Sc3TiN4 (Pm-3m) by PBEsol -> bulk elastic modulus 234 GPa
rhombohedral B$_{13}$C$_{2}$, +1.5% (10$\bar{1}$0) biaxial strain by PBE -> atomic volume 7.6 Å3/atom